| Compound | Case | Method | Remark | Result |
|---|---|---|---|---|
| bare Mo(110) | reaction MoCp2H2 → C10H11Mo* + H* (by C-H scission; MoCp2H2 = bis(cyclopentadienyl)dihydridomolybdenum) at a full inhibitor layer of butanethiol (bound by BuSH → C4H9S* + ½ H2; 5.9 per nm²), 1.54 nm² cell, gas at 10 Pa | transition-state theory on optB88-vdW//r2SCAN+rVV10 | not checked against measurements; a structure isn't fully relaxed; from a constrained structure, not a true saddle; the inhibitors move aside, over an unknown barrier; with estimated vibrations | log10 of the rate constant of the reaction from the adsorbed state in s⁻¹ (250 °C) -38.3 |
| non-crystalline Al$_2$O$_3$ with 7.2 surface OH groups per square nanometer | reaction O-H* + MoO2Cl2 → O-MoO2Cl* + HCl at a full inhibitor layer of CF3C2H4SH (bound by CF3C2H4SH + OH* → C3H4SF3* + H2O; 2.7 per nm²), less one molecule per cell,, 1.11 nm² supercell, gas pressure 10 Pa | transition-state theory on rev-vdW-DF2//r2SCAN+rVV10 | not checked against measurements; from a constrained structure, not a true saddle; one patch of a glass that a learned potential made; the slab has a lower form; with estimated vibrations | log10 of the rate constant of the reaction from the adsorbed state in s⁻¹ (400 °C) 3.9 |
| bare Ru(0001) slab | reaction Hf(NMe2)4 → Hf(NMe2)3* + NMe2* (Hf(NMe2)4 = tetrakis(dimethylamido)hafnium) at a full inhibitor layer of acetic acid (bound by AcOH → C2H3O2* + ½ H2; 7.6 per nm²), 1.57 nm² supercell, gas pressure 10 Pa | transition-state theory on optB88-vdW//r2SCAN+rVV10 | not checked against measurements; from a constrained structure, not a true saddle; the inhibitors move aside, over an unknown barrier; with estimated vibrations | log10 of the rate constant of the reaction from the adsorbed state in s⁻¹ (250 °C) -42.8 |
| non-crystalline SiO$_2$ with 4.1 surface OH groups per square nanometer | reaction O-H* + Ru(dmbd)(CO)3 → O-Ru(CO)3(dmbd·H)* (Ru(dmbd)(CO)3 = tricarbonyl(2,3-dimethylbutadiene)ruthenium) at a full inhibitor layer of butylphosphonic acid (bound by BuPO3H2 + OH* → PC4H10O3* + H2O; 3.4 per nm²), 1.45 nm² supercell, gas pressure 10 Pa | transition-state theory on optB88-vdW//r2SCAN+rVV10 | not checked against measurements; from a constrained structure, not a true saddle; one patch of a glass that a learned potential made; the slab has a lower form; with estimated vibrations | log10 of the rate constant of the reaction from the adsorbed state in s⁻¹ (250 °C) -36.7 |
| bare Cu(111) slab | reaction Hf(MeCp)2Me(OMe) → Hf(MeCp)2(OMe)* + Me* (Hf(MeCp)2Me(OMe) = methoxo(methyl)bis(methylcyclopentadienyl)hafnium) at a full inhibitor layer of acetic acid (bound by AcOH → C2H3O2* + ½ H2; 6.7 per nm²), 1.48 nm² supercell, gas pressure 10 Pa | transition-state theory on rev-vdW-DF2//r2SCAN+rVV10 | not checked against measurements; a higher saddle may lie on the way; a lower path may exist; an unconfirmed saddle; its electronic state is in doubt; the inhibitors move aside, over an unknown barrier; with estimated vibrations | log10 of the rate constant of the reaction from the adsorbed state in s⁻¹ (250 °C) -14.9 |
| amorphous Ta2O5 with 4.7 OH per nm² | reaction [C2H3O2]H* + Ru(EtCp)2 → [C2H3O2]Ru(EtCp)* + EtCpH (Ru(EtCp)2 = bis(ethylcyclopentadienyl)ruthenium) at a full inhibitor layer of acetic acid (bound by AcOH + OH* → C2H3O2* + H2O; 3.9 per nm²), less one molecule per cell,, 1.27 nm² cell, gas at 10 Pa | transition-state theory on HSE06-D3(BJ)//r2SCAN+rVV10 | not checked against measurements; from a constrained structure, not a true saddle; one patch of a glass that a learned potential made; the slab has a lower form; with estimated vibrations | log10 of the rate constant of the reaction from the adsorbed state in s⁻¹ (250 °C) -13.2 |
| amorphous WO3 with 4.1 OH per nm² (a model of tungsten's native oxide) | reaction MoOCl4 → MoOCl3* + Cl*, 1.46 nm² cell, gas at 10 Pa | transition-state theory on ωB97M-V//r2SCAN+rVV10 | r2SCAN+rVV10 missed its lab check on sticking probabilities; one patch of a glass that a learned potential made; with estimated vibrations | log10 of the rate constant of the reaction from the adsorbed state in s⁻¹ (250 °C) 4.0 |
| bare W(110) slab | reaction [C5H14NSi]* + Mo(NMe2)4 → NMe2* + [C5H14NSi]Mo(NMe2)3* (Mo(NMe2)4 = tetrakis(dimethylamido)molybdenum) at a full inhibitor layer of (dimethylamino)trimethylsilane (bound by SiMe3(NMe2) → SiC5H14N* + ½ H2; 2.0 per nm²), 1.48 nm² supercell, gas pressure 10 Pa | transition-state theory on rev-vdW-DF2//r2SCAN+rVV10 | not checked against measurements; with estimated vibrations | log10 of the rate constant of the reaction from the adsorbed state in s⁻¹ (250 °C) -17.5 |
| non-crystalline HfO$_2$ with 6.7 surface OH groups per square nanometer | reaction HfCl4 → HfCl3* + Cl* at a full inhibitor layer of trimethoxy(phenyl)silane (bound by SiPh(OMe)3 + H* → SiC8H11O2* + CH4O; 2.5 per nm²), 1.19 nm² supercell, gas pressure 10 Pa | transition-state theory on rev-vdW-DF2//r2SCAN+rVV10 | not checked against measurements; an unconfirmed saddle; one patch of a glass that a learned potential made; with estimated vibrations | log10 of the rate constant of the reaction from the adsorbed state in s⁻¹ (250 °C) -6.7 |
| a-Si$_3$N$_4$ with 4.3 NH$_2$/nm² and 4.3 NH/nm² | reaction [C4H7O2]* + MoO2Cl2 → Cl* + [C4H7O2]MoO2Cl at a full inhibitor layer of butanoic acid (bound by nPrCOOH + NH2* → C4H7O2* + NH3; 4.3 per nm²), 1.16 nm² supercell, gas pressure 10 Pa | transition-state theory on HSE06-D3(BJ)//r2SCAN+rVV10 | not checked against measurements; a higher saddle may lie on the way; from a constrained structure, not a true saddle; its edge-sharing tetrahedra may be unusually reactive; one patch of a glass that a learned potential made; other bonds change too; the slab has a lower form; the true top may be higher; with estimated vibrations | log10 of the rate constant of the reaction from the adsorbed state in s⁻¹ (400 °C) -12.6 |
| amorphous MoO3 with 4.1 OH per nm² (a model of molybdenum's native oxide) | reaction [C2H3O2]* + Ru(tmm)(CO)3 → [C2H3O2]Ru(tmm)(CO)2* + CO (Ru(tmm)(CO)3 = tricarbonyl(trimethylenemethane)ruthenium) at a full inhibitor layer of acetic acid (bound by AcOH + OH* → C2H3O2* + H2O; 4.1 per nm²), less one molecule per cell,, 1.46 nm² cell, gas at 10 Pa | transition-state theory on HSE06-D3(BJ)//r2SCAN+rVV10 | not checked against measurements; a structure isn't fully relaxed; an unconfirmed saddle; one patch of a glass that a learned potential made; the reference layer relaxed to a lower form; with estimated vibrations | log10 of the rate constant of the reaction from the adsorbed state in s⁻¹ (250 °C) -4.4 |
| TiN (100), bare | reaction [C4H7O]* + Ru(EtCp)2 → EtCp* + [C4H7O]Ru(EtCp)* (Ru(EtCp)2 = bis(ethylcyclopentadienyl)ruthenium) at a full inhibitor layer of butanal (bound by butanal → C4H7O* + ½ H2; 5.6 per nm²), less one molecule per cell,, 1.78 nm² supercell, gas pressure 10 Pa | transition-state theory on rev-vdW-DF2//r2SCAN+rVV10 | not checked against measurements; from a constrained structure, not a true saddle; with estimated vibrations | log10 of the rate constant of the reaction from the adsorbed state in s⁻¹ (250 °C) -29.2 |